Within rev-vdW-DF2, the band of the bend of OH bonded to Si (mixed with the motion of the slab's own bonds; the 3rd highest in wavenumber of 3 such; one mode per cell) at the reacting site before the step O-H* + SiMe2(NMe2)2 → O-SiMe(NMe2)2* + CH4 on a-SiO2 surface at a coverage of 4.1 OH/nm² (1.5 nm² per periodic cell) (remark: such values missed their lab check in r2SCAN+rVV10; one small patch, and a learned potential made the glass; less sure, as it couples to atoms that were held) is found to have a harmonic vibrational wavenumber ν̃ of 818 1/cm.